First-principles data

Formula, Space group, System, Method, Remark, Result, measured
cubic perovskite TlMnF3, -, "ε_[001] = +1.5%, uniaxial", r2SCAN meta-GGA, -, largest on-site spin moment 4.578 Bohr magnetons; elastic strain energy 0.784 meV per atom; axial stress under uniaxial loading (tensile positive) 1.302 GPa, "unstrained TlMnF3 (cubic perovskite, Pm-3m): ordered moment 4.9 μB (for Mn, 4.2 K, neutron diffraction)"
Sn2S3Se, Cm, Cm order with 42% unlike pairs, MACE-MPA-0 (machine-learned potential), doubtful: it includes the strain energy of another functional's geometry, formation enthalpy -0.4 eV atom⁻¹, -